{"formula": "the reaction Ni(iPr-amd)2* → Ni(iPr-amd)* + iPr-amd* on Ni/Si-terminated NiSi(111) precovered with 1.3 N(CH3)2 per nm²", "case": "1.54 nm² cell, iPr-amd: N,N'-diisopropylacetamidinate", "xc": "r2SCAN+rVV10//rev-vdW-DF2", "remark": "the same calculation in rev-vdW-DF2 missed its lab check on clean surfaces' barriers; the surface itself rearranges; the layer rearranges into a higher form than its reference, and a lower one may exist; the clean surface was searched harder than the layer; DFT didn't follow the whole path; the clean surface's value is doubtful", "ETS(covered) − ETS(clean), both relative to the gas phase [eV]": 0.42}